An ordered monolayer of the thiol C7H8S (R-SH → RS* + ½ H2, R = benzyl) on clean Cu(111) (areal density 4.55 nm⁻², 2-molecule supercell) was studied in BEEF-vdW on rev-vdW-DF2 geometries (remark: this kind of calculation missed its lab check; without the metal adatoms that real thiolates bind; such changes were mostly too negative), where its change in work function on coating equals -1.00 eV.

Within r2SCAN+rVV10 on rev-vdW-DF2 geometries, an ordered monolayer of the sulfonic acid C12H26O3S (R-SO3H → RSO3* + H*, R = dodecyl, H* on a surface anion) on bare (0001)-oriented α-Al₂O₃ substrate (areal density 5.11 nm⁻², 1-molecule supercell) (remark: this kind of calculation missed its lab check; such changes were mostly too negative) is found to have a change in work function on coating (the step in the vacuum level, with no band bending) of -2.00 eV.